Relaxed structures from a DFT study of B on N's site next to B on N's site in BN (P63/mmc); at the measured lattice

They can include metastable forms, forms that only their symmetry keeps from distorting, and reference structures, such as a clean host or a free molecule. Many lattices were held, and may come from another functional. Learned potentials proposed many of the starting structures, and made any amorphous part.

A supercell with the defect (86 B and 82 N atoms, charge -2), relaxed in r2SCAN:
168
Lattice="-8.764 6.5056 -6.661 -8.764 6.5056 6.661 8.764 6.5056 -6.661" pbc="T T T"
N -1.316 13.805 -11.653
B -1.392 12.354 -11.57
B -0.183 11.356 -11.303
B -1.242 9.396 -8.358
B 0.009 11.562 -8.353
N -6.255 12.287 -8.351
B -6.256 13.734 -8.37
N -5.003 14.456 -8.367
B -5.003 15.903 -8.373
N -6.252 16.626 -8.39
B -6.252 9.396 -8.32
B -3.743 9.399 -8.308
B 1.251 9.401 -8.329
B 3.759 9.399 -8.344
N -5.002 10.12 -8.316
N -2.5 10.12 -8.288
N 0.009 10.118 -8.288
N 2.51 10.12 -8.333
B -5 11.565 -8.331
B -2.493 11.562 -8.309
N -3.751 12.288 -8.319
N -1.248 12.288 -8.289
B -3.75 13.732 -8.341
B -1.245 13.726 -8.317
N -2.499 14.455 -8.328
N -7.322 15.809 -5.456
B -8.536 16.518 -5.374
B -7.411 14.407 -5.187
B -6.158 16.59 -5.187
N 3.673 5.137 -5.065
B 4.895 5.903 -5.074
N 4.943 7.345 -5.068
N -6.174 13.686 -5.069
B -4.943 14.428 -5.051
N -4.921 15.868 -5.06
N -6.213 5.01 -5.036
N -3.732 5.052 -5.012
N -1.252 5.078 -4.996
N 1.219 5.105 -5.019
N 6.086 5.207 -5.028
B -5.003 5.756 -5.008
B -2.503 5.79 -4.997
B -0.019 5.82 -5.006
B 2.452 5.851 -5.042
N -7.544 7.169 -4.95
N -5.015 7.208 -4.973
N -2.508 7.234 -4.988
N -0.014 7.265 -5.005
N 2.469 7.301 -5.038
B -8.784 7.937 -4.97
B -6.3 7.9 -4.977
B -3.771 7.937 -4.979
B -1.265 7.972 -4.995
B 1.229 8.008 -5.016
B 6.224 8.035 -5.035
B 3.716 8.051 -5.046
N -8.767 9.407 -4.988
N -6.264 9.365 -4.989
N -3.751 9.382 -4.978
N -1.25 9.414 -4.986
N 1.247 9.451 -5.008
N 3.743 9.493 -5.025
B -7.508 10.11 -4.996
B -5.008 10.086 -4.984
B -2.502 10.117 -4.983
B -10.007 10.171 -4.996
B -0.003 10.154 -4.996
B 2.496 10.194 -5.01
N -4.975 11.531 -4.987
N -9.991 11.619 -4.983
N -7.48 11.555 -5.017
N -2.481 11.56 -4.981
N 0.013 11.596 -4.988
B -8.72 12.32 -5.009
B -6.218 12.255 -5.015
B -3.729 12.267 -4.988
B -1.236 12.3 -4.986
N -8.677 13.746 -5.027
N -3.703 13.71 -5
N -1.223 13.744 -4.985
B -2.468 14.455 -4.989
B -7.543 5.639 -4.831
B -9.877 14.599 -4.824
B -9.898 16.215 -4.63
B -2.498 2.889 -1.667
B 0.007 2.888 -1.659
N -3.749 3.614 -1.674
N -1.245 3.612 -1.666
N 1.258 3.613 -1.667
B -6.256 5.062 -1.651
B -3.749 5.061 -1.663
B -1.245 5.059 -1.666
B 1.258 5.059 -1.679
N -4.999 5.783 -1.653
N -2.496 5.782 -1.663
N 0.006 5.781 -1.683
B -4.998 7.229 -1.65
B -2.494 7.23 -1.652
B 0.005 7.23 -1.687
N -8.757 7.949 -1.65
N -1.245 7.95 -1.673
N 1.258 7.949 -1.727
N -3.747 7.952 -1.652
B -11.261 9.393 -1.68
B -8.757 9.391 -1.668
B -6.252 9.395 -1.662
B -3.745 9.398 -1.652
B 1.258 9.398 -1.708
N -12.513 10.118 -1.694
N -10.009 10.117 -1.67
N -7.505 10.118 -1.669
N -5.001 10.12 -1.666
N -2.497 10.12 -1.663
N 0.009 10.119 -1.7
B -15.018 11.566 -1.688
B -12.512 11.565 -1.681
B -10.009 11.563 -1.671
B -7.507 11.564 -1.679
B -5.001 11.565 -1.675
B -2.495 11.563 -1.652
N -13.763 12.288 -1.68
N -11.26 12.285 -1.661
N -8.757 12.285 -1.668
N -6.254 12.288 -1.686
N -3.75 12.289 -1.675
N -1.246 12.288 -1.664
B -13.762 13.735 -1.662
B -8.762 13.735 -1.663
B -6.258 13.735 -1.69
B -3.751 13.733 -1.676
B -1.245 13.729 -1.653
N -15.016 14.456 -1.659
N -7.507 14.456 -1.679
N -5.003 14.457 -1.691
N -2.498 14.456 -1.67
N -7.5 5.785 -1.609
B -7.503 7.222 -1.642
N -6.251 7.952 -1.647
B -1.243 9.398 -1.647
B 0.008 11.563 -1.646
B -11.256 13.735 -1.647
N -10.009 14.45 -1.617
N -12.512 14.456 -1.648
N -2.517 2.975 1.639
B -3.754 3.71 1.642
N -6.283 9.448 1.64
B -7.523 10.163 1.647
B -5.044 10.19 1.626
N -6.25 5.128 1.662
N -3.734 5.154 1.657
B -7.503 5.829 1.665
B -4.989 5.862 1.664
B -2.463 5.894 1.675
N -7.496 7.27 1.667
N -4.985 7.301 1.669
N -2.441 7.339 1.711
B -8.746 7.977 1.669
B -6.244 8.005 1.659
B -3.713 8.044 1.688
N -11.229 9.395 1.675
N -8.758 9.422 1.665
N -3.806 9.485 1.665
B -12.473 10.113 1.652
B -10.001 10.138 1.669
B -2.59 10.278 1.755
N -7.503 5.783 4.987
B -7.504 7.225 5.009
N -8.757 7.95 5.004
